Calculated properties

HgZn4TeS4 [#1] was studied in DFT (PBEsol), where its volume per atom equals 22 A^3/atom.
In the lab, Ga2O3 (α, R-3c) shows a density of 6480 kg/m³. Within DFT (r2SCAN), Ga2O3 [#194] is found to have a ρ of 6.110 g/cm^3, a nearest-neighbor distance averaged over all atoms of 1.942 Å, a unit cell dimension a of 3.144 Å, a c of 11.90 Å and a shortest interatomic distance involving Ga of 1.815 Å.
Zn2GeSiSb3As [#1] was studied in BEEF-vdW, where its volume per atom equals 28 A^3/atom.
CuPt4 [#87] was studied in DFT (r2SCAN), where its lowest ω_opt(Γ) (< 0 if imaginary) equals 98.46 cm-1.